Simulation summary

Formula	Case	Functional	Remark	Initial-state Zr 3d core-level binding energy shift relative to the pristine crystal for an atom 2.9 Å from the defect center [eV]	Initial-state Zr 3d core-level binding energy shift relative to the pristine crystal for an atom 3.1 Å from the defect center [eV]	Average change in zirconium 3d binding energy from its perfect-crystal value for 2 atoms 3.4 Å from the defect center (initial-state approximation) [eV]
monoclinic zirconia	germanium-on-zirconium substitution paired with a fluorine-on-oxygen substitution, charge state -1, at the O site coordinated by 3 Zr at 2.05–2.16 Å	r2SCAN meta-GGA	such values missed their lab check, which had only other elements	-0.08	0.00	-0.27